At the DFT (PBEsol) level, Al$_2$BiLaO$_6$ (space group P4/mmm) (remark: doubtful) shows an electron effective mass of 0.46 m0.